DFT results

Ba₃Sc₂O₆ (I4/mmm) / Boltzmann equation in r2SCAN / relative coherence contribution to the lattice thermal conductivity at room temperature (BTE, r2SCAN) 8.26 % / κ_L,max/κ_L,min at room temperature (r2SCAN, BTE) 1.55 / minimum over directions of the lattice thermal conductivity κ_l at room temperature from r2SCAN Boltzmann transport 3.24 W m⁻¹ K⁻¹ / mean relative phonon linewidth at room temperature (BTE, r2SCAN) 2.63 % / average lattice thermal conductivity at room temperature from the Boltzmann transport equation with r2SCAN 4.43 W m⁻¹ K⁻¹ / r2SCAN orientationally averaged lattice thermal conductivity κ_lat for 20 nm grains at room temperature 2.45 W m⁻¹ K⁻¹
CdZn₂O₃ (Cc) / Boltzmann equation in r2SCAN / relative coherence contribution to the lattice thermal conductivity at room temperature (BTE, r2SCAN) 2.11 % / κ_L,max/κ_L,min at room temperature (r2SCAN, BTE) 1.19 / minimum over directions of the lattice thermal conductivity κ_l at room temperature from r2SCAN Boltzmann transport 9.23 W m⁻¹ K⁻¹ / mean relative phonon linewidth at room temperature (BTE, r2SCAN) 1.04 % / average lattice thermal conductivity at room temperature (r2SCAN) 10.2 W m⁻¹ K⁻¹